We ran r²SCAN+U+rVV10 on TlSrMnBr5 (No. 15) and found that its zz component of the Mn electric-field-gradient tensor in its principal axis system is -1.45 ×10²¹ V/m², its Mn-site field-gradient asymmetry parameter is 0.84, its magnitude of the Mn quadrupole coupling constant is 11.5 MHz and its frequency of the uppermost Mn NQR line is 3.13 MHz.
When NaTlOsCl6 (C2) is calculated with r²SCAN+rVV10, the electron density-of-states effective mass is 7.1 mₑ, the effective density of states for electrons at T = 300 K is 4.8e+20 cm^-3, the ΔE to next CB (same spin) is 0.01 eV, the mh* is 4.3 mₑ, the DOS effective mass m*_DOS (holes) is 3.7 mₑ and the effective density of states for holes at T = 300 K is 1.8e+20 cm^-3.
We ran r2SCAN meta-GGA on LaIn2 (Fd-3m) and found that its In 5p orbital occupancy per atom is 2.0 and its occupied In 5p band centre relative to EF is -2.77 eV.
When Mg4Pd7Pt (No. 2) is calculated with r2SCAN meta-GGA, the Pd 4d orbital occupancy per atom is 9.5, the occupied Pd 4d band centre relative to EF is -2.69 eV, the Pt 5d orbital occupancy per atom is 9.3 and the occupied Pt 5d band centre relative to EF is -2.84 eV.
When C5H11CoNO7S (No. 4) is calculated with r²SCAN+rVV10, the separation of the two highest valence bands in the VBM spin channel is 0.00 eV and the energy separation between the spin-up and spin-down valence-band maxima is 0.37 eV.
When YRu4Sb12 (Im-3) is calculated with r2SCAN meta-GGA, the abs. cross section per particle volume (small sphere in water, 400–700 nm) is 7.5 μm²/μm³ and the abs. cross section per particle volume (small sphere in water, 700–1350 nm) is 2.8 μm²/μm³.
When La3RuGa3Ge2 (No. 189) is calculated with r2SCAN meta-GGA, the ε″ (interband, 0.5 eV) is 19, the ε″ (interband, 0.75 eV) is 19, the ε″ (interband, 1 eV) is 18, the ε″ (interband, 1.25 eV) is 22, the ε″ (interband, 1.5 eV) is 20 and the ε″ (interband, 2 eV) is 24.
We ran r2SCAN meta-GGA on Ca2PdAl12 (No. 125) and found that its R(450 nm) is 66 %, its R(550 nm) is 62 %, its R(633 nm) is 59 % and its R(650 nm) is 58 %.